Calculated properties

When cubic CaLaZnGe (space group F-43m) is calculated with DFT (r2SCAN), the formation energy is -0.55 eV atom⁻¹.

When tetragonal Li2Rh2P (space group P4/mbm) is calculated with DFT (r2SCAN), the formation energy is -0.65 eV atom⁻¹.

We ran DFT (r2SCAN) on tetragonal Au8Zn (space group I4/mmm) and found that its formation energy is -0.06 eV atom⁻¹.

We ran DFT (r2SCAN) on tetragonal DyPS4 (space group I41/acd) and found that its formation energy is -1.22 eV atom⁻¹.

When LaTh3Bi4 (space group Cmmm) is calculated with r2SCAN+rVV10, the formation energy is -0.89 eV atom⁻¹.

We ran r2SCAN+U on trigonal MnAmSbO6 (space group P-31c) and found that its formation energy is -2.27 eV atom⁻¹.

We ran r2SCAN+U on KNaUF6 (space group P-3) and found that its formation energy is -3.66 eV atom⁻¹.

We ran DFT (r2SCAN) on YPd9Ga2 (space group P4/mmm) and found that its formation energy is -0.59 eV atom⁻¹.

We ran r2SCAN+rVV10 on Cs3K3Te2Se4 (space group P-62m) and found that its formation energy is -1.09 eV atom⁻¹.

When Mg6In5Ge (space group P2/m) is calculated with DFT (r2SCAN), the formation energy is -0.11 eV atom⁻¹.

We ran DFT (r2SCAN) on monoclinic ZrTi2Cu2Zn2 (space group C2/m) and found that its formation energy is -0.15 eV atom⁻¹.

When monoclinic Ti7In3 (space group C2/m) is calculated with DFT (r2SCAN), the formation energy is -0.18 eV atom⁻¹.